* W2Re, (001) film, about 13 Å thick ({110} on the underlying cubic axes), with Mo for the outermost W: WC total DOS at the Fermi energy 0.947 states/eV per atom
* TaMoCN (P3m1): PBE total DOS at the Fermi energy 0.249 states/eV per atom
* PbSi9 (R3m), (11-20) surface plane, 4.0 Å thick film: PBE total DOS at the Fermi energy 0.239 states/eV per atom
* B2 MgSc: PBEsol total DOS at the Fermi energy 1.328 states/eV per atom, mean Fermi velocity ⟨vF⟩ 3.116 10⁵ m/s
* CoPdSi2 (P2_1), (001) surface plane, 13.8 Å thick film: r2SCAN total DOS at the Fermi energy 0.371 states/eV per atom
* TiMo (Cmmm), (100) surface plane, 11.1 Å thick film: PW91 (remark: doubtful) total DOS at the Fermi energy 1.315 states/eV per atom
* yttrium monochloride (R-3m): LDA (VWN) total DOS at the Fermi energy 1.994 states/eV per atom, mean Fermi velocity ⟨vF⟩ 0.958 10⁵ m/s
* TaTiSi2 (Pmc2_1), (010) surface plane, 14.9 Å thick film: PBE (remark: doubtful) total DOS at the Fermi energy 0.519 states/eV per atom
* PtNiGeSi (Pmn2_1), (100) surface plane, 10.7 Å thick film: PBE total DOS at the Fermi energy 0.324 states/eV per atom
* Cu4Al (R-3m), (10-11) surface plane, 9.2 Å thick film: PBE (remark: doubtful) total DOS at the Fermi energy 0.366 states/eV per atom
* titanium disilicide (Immm), (010) surface plane, 8.5 Å thick film: RPBE total DOS at the Fermi energy 0.344 states/eV per atom
* Ni2O3 (R-3c): r2SCAN total DOS at the Fermi energy 0.311 states/eV per atom, spin polarization around the Fermi energy 100 %, max. atomic spin moment ms 0.962 μB
* WGeSi (I4mm), (110) surface, 11.6 Å film: r2SCAN+D3(BJ)-ATM total DOS at the Fermi energy 0.604 states/eV per atom
* VCoCu (Imm2), (010) surface plane, 14.0 Å thick film: PBEsol total DOS at the Fermi energy 1.014 states/eV per atom
* La3PTe2 (I4/mmm), (110) surface plane, 9.5 Å thick film: r2SCAN (remark: doubtful) total DOS at the Fermi energy 0.339 states/eV per atom
* gallium(III) selenide (R-3c): WC total DOS at the Fermi energy 0.020 states/eV per atom
* ordered Zr0.5Ti0.5Se2 (P2/m), 2D sheet, thickness 1 layer: PBE+D3(BJ) total DOS at the Fermi energy 0.167 states/eV per atom
* BaSnGe2 (Cmcm): WC (remark: doubtful) total DOS at the Fermi energy 0.347 states/eV per atom
* orthorhombic platinum silicide (Pnma), (010) surface plane, 9.0 Å thick film: PBEsol (remark: doubtful) total DOS at the Fermi energy 0.340 states/eV per atom
* Ta5Nb (P2/m), (100) surface plane, 8.5 Å thick film: PBE total DOS at the Fermi energy 1.328 states/eV per atom
* PtNiSi2 (Pmc2_1), (010) surface plane, 11.7 Å thick film: PBE total DOS at the Fermi energy 0.582 states/eV per atom
* HfFeSe (F-43m), (110) surface plane, 10.1 Å thick film: PBEsol (remark: doubtful) total DOS at the Fermi energy 0.362 states/eV per atom
* VSeTe (P-3m1), 2D sheet, 3 ML: LDA total DOS at the Fermi energy 0.742 states/eV per atom, spin polarization around the Fermi energy 3.38 %, max. atomic spin moment ms 0.544 μB
* CaZrSi2 (Amm2): PBE total DOS at the Fermi energy 0.469 states/eV per atom, mean Fermi velocity ⟨vF⟩ 4.139 10⁵ m/s, Voigt–Reuss–Hill shear modulus 61.40 GPa, polycrystalline Young's modulus (Hill) 149.2 GPa, Poisson's ratio (Hill) 0.215, aggregate compressional wave velocity VP 6.606 km/s